{"formula": "Sc4RuPd3", "sg": "P4/mmm", "case": "(110) surface, 9.1 Å film", "xc": "r2SCAN", "mean nearest-neighbour (NN) spacing [Å]": 2.714, "slab thickness d between the centres of the outermost atoms [Å]": 6.971, "min. internuclear distance [Å]": 2.615}
{"formula": "monoclinic CGe2La2Mn2", "sg": "C2/m, No. 12", "case": "(010) surface plane, 4.1 Å thin film", "xc": "MACE-MPA-0 (machine-learned potential)", "E_surf [J/m2]": 1.29}
{"formula": "trigonal CaCl6CsSb", "sg": "P312, No. 149", "xc": "MACE-MPA-0 (machine-learned potential)", "atomic volume [A^3/atom]": 39.5}
{"formula": "tetragonal Au2InLu2", "sg": "P4/mbm, No. 127", "case": "point defect Zn_{Au}, sublattice concentration 1/12", "xc": "PET-OMAD-S (machine-learned potential)", "substitutional energy [eV]": 0.84}
{"formula": "BaYNO", "sg": "Pca21", "xc": "PBEsol", "electron effective mass [m_e]": 0.38}
{"formula": "tetragonal CuSb2U", "sg": "P4/nmm, No. 129", "case": "(100) surface plane, 8.6 Å thin film", "xc": "r2SCAN", "work function Φ [eV]": 4.08}
{"formula": "tetragonal AgAu2Zn", "sg": "P4/mmm, No. 123", "case": "(110) surface plane, 10.4 Å thin film", "xc": "WC", "remark": "doubtful: it includes the strain energy of another functional's geometry", "E_surf [J/m2]": 1.31}
{"formula": "tetragonal AlTaY", "sg": "P4/nmm, No. 129", "xc": "HSE06", "density of electronic states g(E) within roughly 0.4 eV on either side of the Fermi level [states/eV per atom]": 0.561}
{"formula": "GePt2SrZn", "case": "(100) slab, around 9 Å in thickness, indices relative to the ordered structure's axes, outermost Pt exchanged for Ir", "xc": "HSE12s", "remark": "doubtful", "density of electronic states g(E) within roughly 0.2 eV on either side of the Fermi level [states/eV per atom]": 0.316}
{"formula": "trigonal GeS2Se4Sn2", "sg": "P3m1, No. 156", "case": "point defect Bi_{Sn} (next to 3 S and 3 Se), sublattice concentration 1/8", "xc": "PET-OMat-S+D3(BJ) (machine-learned potential)", "substitutional energy [eV]": 1.07}
{"formula": "tetragonal MgPPt5", "sg": "P4/mmm, No. 123", "case": "point defect Ag_{Mg}, sublattice concentration 1/4", "xc": "HSE06", "density of electronic states g(E) within roughly 0.4 eV on either side of the Fermi level [states/eV per atom]": 0.359}
{"formula": "orthorhombic CdCsKSn", "sg": "Amm2, No. 38", "case": "neutral point defect Cs_{i}, pure-element reservoirs, 32-atom supercell", "xc": "HSE06", "remark": "doubtful: it includes the strain energy of another functional's geometry", "energy of formation [eV]": 1.02}
{"formula": "tetragonal Zn3Zr2", "sg": "P4/mbm, No. 127", "xc": "MACE-MPA-0 (machine-learned potential)", "enthalpy of formation [eV per atom]": -0.24}
{"formula": "monoclinic Hf4SSe3Te4", "sg": "Pm, No. 6", "case": "point defect Ta_{Hf} (site 3 of 4), sublattice concentration 1/8", "xc": "rVV10", "density of electronic states g(E) within roughly 0.4 eV on either side of the Fermi level [states/eV per atom]": 0.304}
{"formula": "monoclinic C6Ti5Zr", "sg": "C2/m, No. 12", "case": "neutral point defect V_{C} (site 1 of 2), pure-element reservoirs, 36-atom supercell", "xc": "HSE06", "remark": "doubtful: it includes the strain energy of another functional's geometry", "energy of formation [eV]": 0.77}
{"formula": "cubic AgAuCaY", "sg": "F-43m, No. 216", "xc": "rMS-RPBEl", "density of electronic states g(E) within roughly 0.2 eV on either side of the Fermi level [states/eV per atom]": 0.667, "mean Fermi velocity ⟨v_F⟩ [10⁵ m/s]": 6.008}
{"formula": "AsRh", "case": "(100) slab, about 11 Å thick, with phosphorus in place of the outermost arsenic", "xc": "r2SCAN", "calculated energy gap [eV]": 0.00}
{"formula": "AlCTa2 MAX phase", "sg": "P63/mmc, No. 194", "case": "point defect Zr_{Ta}, 25% Zr-doped", "xc": "optB88-vdW", "density of electronic states g(E) within roughly 0.4 eV on either side of the Fermi level [states/eV per atom]": 0.346}
{"formula": "trigonal Ag2CaSe2", "sg": "P-3m1, No. 164", "xc": "PBEsol", "elastic Debye temperature θ_D [K]": 234.2}
{"formula": "A15 Mo3Sn", "case": "point defect Ir_{Sn}, sublattice concentration 1/8", "xc": "LDA", "density of electronic states g(E) within roughly 0.4 eV on either side of the Fermi level [states/eV per atom]": 0.636}
{"formula": "IrPdGe2", "sg": "Pmn21", "xc": "optPBE-vdW", "density of electronic states g(E) within roughly 0.4 eV on either side of the Fermi level [states/eV per atom]": 0.252}
{"formula": "hexagonal NiRh3Ru4", "sg": "P-6m2, No. 187", "case": "(11-20) surface plane, 5.4 Å thin film", "xc": "r2SCAN+rVV10", "work function Φ [eV]": 4.58}
{"formula": "tetragonal Sc2YZn", "sg": "P4mm, No. 99", "case": "neutral point defect Zn_{Sc} (13-fold site), 32-atom supercell", "xc": "r2SCAN", "density of electronic states g(E) within roughly 0.4 eV on either side of the Fermi level [states/eV per atom]": 1.241}
{"formula": "trigonal S4Se6Sn4Zr", "sg": "P3m1, No. 156", "case": "point defect P_{Se} (site 4 of 6), sublattice concentration 1/18", "xc": "LDA", "remark": "doubtful: the moment doesn't fit the electron count, so bands are partly filled on this k-mesh", "calculated occupied-unoccupied gap [eV]": 0.000}